Calculations on a (011) slab of C₆H₆CuN₅ [Pmmn, orthorhombic] (terminated by 3 H (out of CuH₅) over C, N (out of C₂NH), C, C₂H (out of C₂NH), 2 N, N, a half-occupied layer of C, CuH₂ (out of CuH₅) and C, from the bulk band edges) with r²SCAN+rVV10 yield a VBM depth below vacuum of 3.90 eV.

Calculations on germanium hopping between interstitial positions in β-Ga₂O₃ (charge state +2) with HSE06 (remark: this method missed its lab check) yield an activation energy for migration along [0 1 0] of 0.83 eV.

With HSE06, we obtain for the Cr_Ga defect in BiGaTeO₆ [P312, trigonal] an ε(+1/0) − Ev of 0.58 eV, a donor ionization energy (+1/0) of 3.01 eV, an ε(0/-2) − Ev of 3.01 eV and an Ec − ε(0/-2) of 0.58 eV.

With r²SCAN+rVV10 with HSE06 band edges, we obtain for LaBi3Se6 [P21/m] a p-type doping limit above the VBM of 0.37 eV and a depth of the n-type pinning level below EC of 0.27 eV.

With r2SCAN, we obtain for a substitutionally disordered alloy of Y₀.₅Ga₁.₅Se₃ [Cc, monoclinic] (remark: The cell didn't keep the structure that is given, since its atoms moved up to 1.9 Å from their sites, so its values are those of a distorted form) a mixing energy of 3.3 meV per atom, a solid-solution interaction parameter W of 0.044 eV per shared site, a ρ of 4.70 g/cm³ and an excess volume relative to Vegard's law of -3.4 %.

With r2SCAN, we obtain for the (001) surface of SrRuO3 [Pnma] (ending in 2 O over O) an average surface stress (fxx + fyy)/2 (positive in tension) of -0.1 N/m.

Calculations on Sr₄RhO₆ [R3̄c, rhombohedral] with r2SCAN yield an E_f of -2.51 eV/atom.

Calculations on a N_O-S_O pair in m-HfO₂ with PBE0 (remark: a level of N_O–S_O may be missing) yield an ε(+1/-1) − Ev of 3.30 eV.

With r2SCAN, we obtain for a (101̄1) slab of FeCo₃Ga₂ [P3̄m1, trigonal] (terminated by a half-occupied layer of Ga over 3 Co) a work function of 4.54 eV.

With HSE06, we obtain for chromium hopping between interstitial positions in zinc-blende BN (charge state 0) (remark: At the highest saddle the closed shell isn't the lowest electronic state) a migration energy (Em) for three-dimensional transport of 4.14 eV.

Calculations on Te on Ga's site in AgGaTe2 [I-42d] with r²SCAN+rVV10 with HSE06 band edges yield an ε(+1/0) − Ev of 0.43 eV, a donor ionization energy (+1/0) of 0.81 eV, an acceptor ionization energy (0/-1) of 0.66 eV and an Ec − ε(0/-1) of 0.59 eV.

Calculations on the neutral Vac_O defect in ordered LiTa₀.₅Nb₀.₅O₃ [R3, rhombohedral] (9b site (0.05, 0.7, 0.28), under O-rich conditions) with r2SCAN yield an energy of formation of 6.59 eV.

Calculations on a (011̄5) slab of Ba₂Mg(BO₃)₂ [R3̄m, rhombohedral] (terminated by O over 2 O) with r2SCAN yield an outward displacement of the outermost O atoms relative to the slab centre of -0.03 Å.

With r²SCAN with HSE06 band edges, we obtain for the F_O defect in delta-BiB₃O₆ (Wyckoff position 4a at (0.21, 0.31, 0.54), chemical potentials most favourable to the defect) (remark: further charges may be stable) an E_form (EF at midgap) of 0.15 eV.

Calculations on a (110) slab of Rb₂TeO₃ [C2/m, monoclinic] (terminated by O over Te, Rb and O, from the bulk band edges) with HSE06 yield a VBM depth below vacuum of 5.79 eV.

Calculations on the (010) surface of InAl3N4 [Cm] (ending in InAl3N4 over InAl3N4) with r2SCAN yield an outward displacement of the outermost In atoms relative to the slab centre of 0.11 Å.

With r2SCAN, we obtain for BiMg₂O₂(PO₄) [Cmcm, orthorhombic] an E_f of -2.50 eV/atom.

With r²SCAN with HSE06 band edges, we obtain for the Dy_Mg defect in Mg₂Mo₃O₈ [P6₃mc, hexagonal] (2b site at fractional coordinates 1/3, 2/3, 0.39, optimal growth conditions for forming this defect) (remark: further charges may be stable) an E_form (EF at midgap) of 0.27 eV.

Calculations on a (101̄1) slab of Sc₃IrGa₃Si₂ [P6̄2m, hexagonal] (terminated by Sc over Ga) with r2SCAN yield a work function of 3.30 eV.

Calculations on CoSBr [Pmmn, orthorhombic] with r²SCAN+rVV10 yield a calculated minimum direct band gap of 0.20 eV.

Calculations on vacancy-mediated tungsten diffusion on the titanium sublattice in anatase TiO₂ (charge state -2) with HSE06 yield a migration barrier Em in the [1 0 0] direction of 2.90 eV and a maximum saddle-point energy of jumps in which the solute moves of 2.40 eV.

With HSE06, we obtain for the N_O defect in La₄SiO₈ [Pnma, orthorhombic] (4c site (0.34, 0.25, 0.76)) an ε(+1/0) − Ev of 0.67 eV, a donor ionization energy (+1/0) of 5.03 eV, an acceptor ionization energy (0/-1) of 1.80 eV and an Ec − ε(0/-1) of 3.90 eV.

Calculations on a (001) slab of AgCu₂O₂(SO₄)₂ [C2/m, monoclinic] (terminated by a half-occupied layer of AgO₂ over S) with r2SCAN yield an average surface stress (fxx + fyy)/2 (positive in tension) of -0.2 N/m.

Calculations on a (0001) slab of 6H-perovskite Ba₃YRu₂O₉ (terminated by a half-occupied layer of Y over 3 O) with r2SCAN yield a site-projected magnetic moment of the outermost Ru atoms of 1.18 μ_B.

With HSE06, we obtain for an Al_Si-O_N pair in sinoite (Si₂N₂O) (remark: shallow levels aren't counted) a most positive stable charge state of 1 e.

With HSE06, we obtain for a La_Zr-Y_Zr pair in zircon-type ZrSiO₄ (remark: a lower state of La_Zr–Y_Zr(+1) may be missing; shallow levels aren't counted) a most positive stable charge state of 1 e.

Calculations on a (101̄) slab of BaYAgSe₃ [P2₁/m, monoclinic] (terminated by Ba over Se, from the bulk band edges) with r²SCAN+rVV10 yield a VBM depth below vacuum of 2.91 eV.

Calculations on N on O's site in Ba5Pt2O9 [P321] (site 3f at 0.15 0 0.5, in the growth that favours it most) with r²SCAN with HSE06 band edges yield an E_form (EF at midgap) of 3.06 eV.

Calculations on the Hᵢ defect in SrAl₂GeO₆ [C2/c, monoclinic] with r²SCAN with HSE06 band edges yield a number of unpaired spins in charge state +1 of 0.00, a number of unpaired spins in charge state 0 of 1 and a number of unpaired spins in charge state -1 of 0.00.

With r2SCAN, we obtain for N on O's site next to Y on La's site in hexagonal La2O3 [P-3m1] an acceptor ionization energy (0/-1) of 1.65 eV.

With r²SCAN+rVV10 with HSE06 band edges, we obtain for Nb on Th's site in ThNBr [P4/nmm] (in the growth that favours it most) an E_form (EF at midgap) of 1.50 eV.

With r2SCAN, we obtain for a (100) slab of Mg₃W₂Al₁₈ [Fd3̄m, cubic] (terminated by 2 Al over MgAl₄) a work function of 4.46 eV.